The (001) surface of Na1 O2 Pr1 (I4$_1$/amd) (5.4 Å slab) was studied in DFT (PBEsol), where its average nearest-neighbor distance ⟨d$_{NN}$⟩ equals 2.298 Å, its slab thickness d between the centres of the outermost atoms equals 2.851 Å and its closest atom–atom distance equals 2.239 Å.